{"compound": "hexagonal Lu2InC", "space_group": "P63/mmc, No. 194", "method": "r2SCAN, for the best-conducting or the mean polarisation", "remark": "above a zero of ε1 at 2.90 eV that is too damped to count", "Epl of the lowest plasmon mode (best-conducting or average polarization) [eV]": 13.75}
{"compound": "hexagonal Hf3IrAu2Al3", "space_group": "P-62m, No. 189", "system": "element: Au", "method": "PBEsol, harmonic", "PBEsol rms displacement of Au along one axis at 298 K [Å]": 0.066}
{"compound": "monoclinic KLaZr2O6", "space_group": "Cm, No. 8", "method": "r2SCAN", "net magnetization [μB/atom]": 0.00}
{"compound": "Lu6(BO3)4(CO3)2(C2O4)", "space_group": "P21/c", "method": "r2SCAN", "ΔHf [eV atom⁻¹]": -2.79}
{"compound": "CsGaS2-mC16", "method": "r2SCAN+rVV10", "K0 [GPa]": 19}
{"compound": "monoclinic Ho2MgTiO6", "space_group": "P21, No. 4", "method": "r2SCAN", "high-frequency dielectric constant": 4.64, "lowest optical phonon frequency at Γ [1/cm]": 84, "highest optical phonon frequency for q → 0 including the nonanalytic term [1/cm]": 747, "mean polar phonon frequency [1/cm]": 141}
{"compound": "cubic Tl2TiF6", "space_group": "Fm-3m, No. 225", "method": "r2SCAN+rVV10", "net magnetization [μB/atom]": 0.00}
{"compound": "Ba3PCl3", "space_group": "Pm-3m", "method": "r2SCAN+D3", "net magnetization [μB/atom]": 0.00}
{"compound": "monoclinic Ba2BiTaO6", "method": "HSE06", "net magnetization [μB/atom]": 0.00}
{"compound": "tetragonal CsClF", "space_group": "I4/mmm, No. 139", "method": "r2SCAN", "volume [A^3/atom]": 28.7}
{"compound": "orthorhombic bismuth selenoiodide", "space_group": "Pmmn, No. 59", "lab value": "BiSeI (Pnma): optical gap 1.3 eV (light polarised E parallel to c)", "method": "HSE06", "calculated band-gap energy [eV]": 1.32}
{"compound": "Cd2SI2", "space_group": "R-3m", "method": "r2SCAN+rVV10", "volume [A^3/atom]": 28.8}